Calculated properties

According to PBEsol on HSE06 geometries, the O_i-Au_Si associate in Si (charge 0, spin 1/2, about Cs symmetry, nucleus: Si with 4 Si at 2.35 to 2.36 Å, 2.36 Å from the atom with the most spin, mean of 2 alike) has a spin density integrated over the atom's Voronoi cell of 0.039 electrons.

According to LAK on r2SCAN geometries, a Zn atom (bonded to 3 O and 1 H; to 4 O without the defect; 1.91 Å from the defect) at an O vacancy holding one H (charge +1; as H on metal; the missing O was bonded to 1 In, 1 Ga and 2 Zn; nearest metals Ga at 1.7 Å, Zn at 2.1 Å, Zn at 2.3 Å, In at 2.8 Å and Ga at 3.5 Å) in a-In–Ga–Zn–O with cation ratio In:Ga:Zn = 1:3:2 (remark: such values missed their lab check; a learned potential made the glass) has a ⁶⁷Zn quadrupole coupling constant (C_Q) of 40.6 MHz.

At the HSE06 on r2SCAN geometries level, an In atom (neighbours O at 2.10, 2.12, 2.16, 2.18 and 2.41 Å; nearest metal In at 3.27 Å; 3.98 Å from the defect) at an O vacancy (charge +1; the missing O was bonded to 4 In; nearest metals In at 1.7 Å, In at 2.4 Å, In at 2.5 Å, In at 2.8 Å and Zn at 3.6 Å) in amorphous In-Zn oxide (In:Zn = 2:1) (remark: not checked against measurements; a learned potential made the glass; it may ionize in a larger cell; this method's Ga and In couplings were 30 to 70% too small in two measured radicals; the isotropic part lacks core polarization; this form is never the stable one in HSE06) shows a ¹¹⁵In isotropic hyperfine coupling constant of 136 MHz, a ¹¹⁵In hyperfine interaction along the principal axis of weakest coupling of 130 MHz, a principal ¹¹⁵In hyperfine coupling constant of intermediate magnitude of 131 MHz and a ¹¹⁵In hyperfine coupling tensor principal component (largest in magnitude) of 147 MHz.

According to r2SCAN+rVV10, a single Cu adatom on the W(110) surface whose outermost layer is one-quarter Al (remark: the added element's arrangement is assumed) has a nearest W neighbor distance at the minimum-energy binding site of 2.50 Å, a z_ad − z_top(clean) at the lowest-energy site of 1.59 Å, a Bader charge at the preferred adsorption site of -0.30 e and an abs(m_s) of the adatom from Hirshfeld partitioning, lowest-energy adsorption site of 0.00 μB.

At the r2SCAN-D4/SMD//B3LYP-D4 with no outer waters level, the aqueous conversion of [Ce(HPO4)(H2O)8]⁺ (tricapped trigonal prismatic, doublet, ligand bound by 1 phosphoryl O, protonated at phosphoryl O) to [Ce(HPO4)(H2O)6]⁺ (capped trigonal prismatic, doublet, ligand bound by 1 phosphoryl O, protonated at phosphoryl O) (balanced by liquid water; ligand, in any protonation state: phosphate) (remark: not checked against measurements; Ce's f orbital was held fixed, which can move it by several kJ/mol) shows a ΔG°(25 °C) of 14.0 kJ mol⁻¹.

At the r2SCAN+rVV10 level, the reaction O(surface) + 2 HBr(g) → 2 Br(surface) + H2O(g) on initially bare wurtzite ZnO(10-10) with 1.5 O/nm² each replaced by 2 Br (1.34 nm² surface cell) (remark: not checked against measurements) shows an integral reaction energy at this coverage, averaged from zero coverage of -2.80 eV and a mean energy change of the reaction on going from 0.7 nm⁻² to this coverage of -2.82 eV.

At the DFT (r2SCAN) level, P21/c ZrO2 co-doped with 6.25% Gd and 3.12% Si on the cation sublattice, charge-compensated by vacancies on 1.56% of O sites (zero external stress, random alloy modelled by one Zr29Gd2SiO63 SQS) (remark: not checked against measurements) shows an energy relative to the polar orthorhombic Pca2_1 phase of -36.0 meV per formula unit.

According to DFT (r2SCAN), an O vacancy near the interface of amorphous HfO2 on amorphous InGaZnO4 (6.3 Å into the amorphous InGaZnO4 from interface 1) (remark: one site in one model; shallow levels aren't counted; a nearby site is lower; a lower state of another sort isn't counted; a lower structure may be missing) has a charge state stable throughout the band gap of amorphous InGaZnO4 of 2 e.

According to non-spin-polarized r2SCAN+rVV10//rev-vdW-DF2, the AlHCl* → AlCl* + H* step on a NiAl(110) slab (remark: the same calculation in rev-vdW-DF2 missed its lab check; these minima needn't be the lowest) has an E_TS − E_min, with min the local minimum just before the transition state of 0.057 eV and an E_a,rev from the local minimum directly following the TS of 0.171 eV.

According to rev-vdW-DF2, CH3CH(C)NCHCNC adsorbed on the Ni (111) facet (remark: this method missed its lab check) has a formation energy relative to CH4(g), NH3(g) and H2(g) of 8.14 eV.

At the HSE06 on r2SCAN geometries level, an O atom (bonded to 1 Ga and 2 Zn; 3.12 Å from the defect) at an O vacancy holding one H (charge +1; as H on metal; the missing O was bonded to 1 In, 1 Ga and 2 Zn; nearest metals Zn at 1.6 Å, In at 2.0 Å, Ga at 2.5 Å, Zn at 3.1 Å and Zn at 3.3 Å) in a-In–Ga–Zn–O with cation ratio In:Ga:Zn = 1:1:2 (remark: such values missed their lab check; a learned potential made the glass; includes a lasting rearrangement of the glass) shows an electric quadrupole coupling constant C_Q of the O-17 nucleus of 6.15 MHz.

At the harmonic transition-state theory on rev-vdW-DF2 level, the reaction SiClF3* → SiClF2* + F* on Si-terminated hexagonal MoSi2(10-11) (remark: this method missed its lab check on barriers) shows a log10(k_1/s⁻¹), forward step, T = 200 °C of 2.4, a log10(k_1/s⁻¹), forward step, T = 300 °C of 4.1, a log10(k_1/s⁻¹), forward step, T = 400 °C of 5.2, a base-10 logarithm of the per-site reverse rate constant in s⁻¹ at 300 °C and unit coverages of 1.6 and a log10 of the probability of reaction per surface impingement from the gas at 300 °C of -9.5.

At the r2SCAN+rVV10 level, a Pca2_1 HfO2 (111) slab in vacuum (5 cation layers) (polar axis along c, N-for-O substitution on the positive face and H⁺ adsorption on the negative face, 1 of each per 45 Å² cell) (remark: not checked against measurements; sensitive to the arrangement of H; the k-mesh can miss a band edge) shows an ionisation energy E_I on the P+ side of 6.58 eV, an ionisation potential at the negatively polarised face of 6.21 eV, an E_ea (positively polarised face) of 2.16 eV, an electron affinity (negative polarization face) of 1.78 eV and a calculated bandgap energy (counting any surface states) of 4.43 eV.

According to DFT (r2SCAN), Cl at the Rh(111)‖3C-SiC(111) coincidence interface, SiC being Si-terminated (substituting at the most open Rh lattice site, areal density one solute per 0.75 nm², 4:3 cell matching, rotation angle 30°, SiC in-plane strains of 0.7% and 0.7%) (remark: not checked against measurements; an idealized interface, with no sites tried inside the SiC) has an energy of the segregated solute minus that of the solute on a substitutional site in bulk Rh of -1.13 eV.

According to hybrid DFT (HSE06), Mo on Si's site in 4H-SiC (P63mc) (on the 2a site with 4 C neighbours at a mean 1.88 Å) has a nearest-neighbour Mo–C distance, charge state +2 of 1.94 Å, a Mo dopant offset from the lattice site at q = +2 of 0.05 Å, a nearest-neighbour Mo–C distance, charge state +1 of 1.97 Å, a Mo dopant offset from the lattice site at q = +1 of 0.07 Å, a nearest-neighbour Mo–C distance, charge state 0 of 2.02 Å and a Mo dopant offset from the lattice site at q = 0 of 0.09 Å.

According to r2SCAN ΔSCF, an O atom (neighbours Zn at 1.98 Å (which has 4 O), In at 2.11 Å (6 O), In at 2.13 Å (6 O), Zn at 2.19 Å (5 O)) in amorphous InGaZnO4 of low density (5.53 g/cm³) (defect-free, quenched sample 1) (remark: not checked against measurements; a learned potential made the glass) has an O 1s core-level binding energy shift relative to the O average in the defect-free film of -0.46 eV.

According to DFT (r2SCAN), an O atom (bonded to 2 In and 1 Ga; 3.17 Å from the defect) at an O vacancy (charge 0; the missing O was bonded to 1 In and 2 Ga; nearest metals Ga at 1.4 Å, Ga at 2.0 Å, In at 2.1 Å, Ga at 3.4 Å and Ga at 3.4 Å) in In-Ga-O in the amorphous phase (In:Ga at. ratio 1:2) (remark: not checked against measurements; a learned potential made the glass; with the core hole its sign may differ) has an initial-state O 1s core-level shift (CLS) from the mean O binding energy in the defect-free film of 0.01 eV and an initial-state contribution to the O 1s binding energy shift, referenced to the same atom with no defect present of -0.11 eV.

At the PBEsol (partly with r2SCAN force constants) + T-matrix and Boltzmann transport level, the Ru_Al defect in AlN (direction-averaged, q = +1, n_def = 1e20 cm⁻³, carrier-phonon scattering not included) (remark: the same calculation in r2SCAN missed its lab check on dopants that give free carriers; the defect's scattering is probably a little low; from a small supercell, whose images affect the defect strongly) shows a κ_L reduction at 300 K of 63 % and an additional thermal resistivity at 300 K of 5.4 m K/kW.

At the ωB97X-D3(BJ) level, gaseous Ru(acac)⁺ (triplet, cation of: (acetylacetonato)ruthenium) shows a Hirshfeld charge of the ruthenium atom of 0.81 e, a Hirshfeld charge on the acac ligand of 0.18 e, an integrated spin density on the Ru atom (Hirshfeld partitioning) of 1.92 and a Hirshfeld spin population on the acetylacetonato ligand of 0.08.

At the harmonic transition-state theory on rev-vdW-DF2 level, the reaction NH3* + Cl* → NH2* + HCl* on Si-terminated C49-TiSi2(021) (axes a < c < b) (remark: this method missed its lab check on barriers) shows a log10 of the forward rate constant in s⁻¹ at 200 °C, per site at unit coverages of 3.2, a log10 of the forward rate constant in s⁻¹ at 300 °C, per site at unit coverages of 5.0, a log10 of the forward rate constant in s⁻¹ at 400 °C, per site at unit coverages of 6.2 and a base-10 logarithm of the per-site reverse rate constant in s⁻¹ at 300 °C and unit coverages of 8.2.

According to DFT (r2SCAN), shear displacement of 1/2[1-10] across the (111) slip plane in Ge (Fd-3m) (shuffle-set slip, ε_zz = −3% (z along the slip-plane normal), with the work term for the corresponding constant stress) has a magnitude of the slip vector of 4.014 Å.

At the DD-r2SCAN level, the Si_i defect in quartz (SiO2) (P3_221) (lowest-energy configuration for each charge state) (remark: not checked against measurements) shows a trace of the relaxation volume tensor for q = +2, E_F at the VBM of 22.3 Å³, a V_rel (q = +2, E_F = CBM) of 63.6 Å³, a rate of change of the formation energy with equibiaxial tensile strain in (001), charge +2, Fermi level at the top of the valence band of -105 meV/%, a rate of change of the formation energy with uniaxial-stress tensile strain along [100], q = +2, Fermi energy at the valence band edge, lowest value over orientations of -103 meV/% and a maximum strain derivative of the defect formation energy over orientations, uniaxial tension along [100], charge state +2, Fermi level at the VBM of 8 meV/%.

According to rev-vdW-DF2//r2SCAN+rVV10, the etch step *RuCl2 + *Cl → RuCl3(g) (the Ru is an adatom, and takes Cl from the terrace) on Ru(0001) with 1.0 Cl/nm² on the terrace (1.01 nm² surface cell) (remark: not checked against measurements; its electronic state is in doubt; the products lie above the transition state; the saddle covers only part of the step; the saddle may be that of another motion) has an activation energy of 0.69 eV.

At the DFT (r2SCAN) level, an In atom (bonded to 5 O and 1 H; to 6 O without the defect; 2.29 Å from the defect) at an O vacancy holding one H (charge +1; as H on metal; the missing O was bonded to 2 In and 1 Ga; nearest metals In at 2.0 Å, In at 2.4 Å, Ga at 2.4 Å, Ga at 3.2 Å and Zn at 3.5 Å) in a-In–Ga–Zn–O with cation ratio In:Ga:Zn = 3:1:2 (remark: such values missed their lab check, which had only other elements; a learned potential made the glass) shows a ¹¹⁵In NMR quadrupolar coupling parameter C_Q of -234 MHz and an EFG asymmetry parameter η of 0.60.

According to rev-vdW-DF2//r2SCAN+rVV10, the reaction Y(OCH3)2* + F* + CH3OH(g) → Y(OCH3)3* + HF(g) at a top Y atom (originally bonded to 8 F) on YF3(010) (1.66 nm² cell) (remark: not checked against measurements; a state may be metastable) has a reaction energy of ligand uptake of 0.89 eV.

At the r2SCAN+rVV10//rev-vdW-DF2 level, gaseous Ga2Br6 in the saturated vapor over solid Ga2Br6 (molecular crystal, space group P21/c, Z = 2 in the primitive cell) (remark: the same calculation in rev-vdW-DF2 missed its lab check on differences between like compounds; melting and decomposition are ignored; a very soft mode may overstate the entropy and pressure) shows a vapor mole fraction y_i at P_sat = 1 Torr of 0.95.

According to RPBE//r2SCAN+rVV10, the reaction MoCp2H2 → MoH2(C5H5)* + C5H5* (MoCp2H2 = bis(cyclopentadienyl)dihydridomolybdenum) on clean (100) surface of TiN (1.16 nm² supercell) (remark: not checked against measurements) has a ΔE_r for forming the adsorbed products from the non-interacting reactants of 0.17 eV.

At the HSE06 on r2SCAN+rVV10 geometries level, rock salt Ga0.75Sc0.25N with compensating vacancies on 4.17% of the cation sites and compensating vacancies on 4.17% of the N sites (zero external stress, random alloy modelled by one Ga34Sc12N46 SQS) (remark: not checked against measurements) shows a valence band offset relative to the wurtzite phase (anion-aligned) of 0.17 eV and a CBO with respect to the wurtzite phase (anion-aligned, positive if higher than in wurtzite) of 0.21 eV.

At the DFT (r2SCAN) level, the P21/c monoclinic phase of ZrO2 with Sc dopants on 3.12% of cation sites and Ta co-dopants on 3.12% (zero external stress, random alloy modelled by one Zr30ScTaO64 SQS) (remark: not checked against measurements) shows a calculated bandgap energy (counting any defect levels) of 4.02 eV.

According to r2SCAN+rVV10, cubic (B1) Al0.75Sc0.25N with 18.8% Be on the cation sublattice and 6.25% compensating vacancies on the N sublattice (zero external stress, random alloy modelled by one Al27Sc12Be9N45 SQS) (remark: not checked against measurements) has an a of 4.172 Å.

According to DFT (PBEsol), (Al, Ta) co-doped rutile TiO2 with 1 Al and 1 Ta on Ti sites in 8 formula units (most energetically favorable configuration examined, (110) film with 0% biaxial misfit strain, symmetry Cm, ideal rutile parent-cell axes a ≤ b, constant-strain monodomain response at 0 K) (remark: the same calculation in r2SCAN+rVV10 missed its lab check; for one orientation of the dopants; the cell is polar, so this may be a frozen ferroelectric's response; r2SCAN+rVV10 missed a lab check of how strain shifts anatase's soft mode; undoped rutile TiO2 comes out much too soft) has an out-of-plane induced polarization at 1 MV/cm (softer sense) of 14.78 μC/cm² and an energy density ∫E dP on charging to 1 MV/cm in the softer of the two out-of-plane directions of 8.18 J/cm³.

According to a collision-limit estimate on ωB97M(2)//PBE0-D3(BJ), the gas-phase reaction SiMe2(OH)2 → SiMe2(OH) + OH (remark: not checked against measurements) has an upper bound on log10(k∞/s⁻¹) at 200 °C of -43.5, an upper bound on log10(k∞/s⁻¹) at 300 °C of -32.6 and an upper bound on log10(k∞/s⁻¹) at 400 °C of -25.0.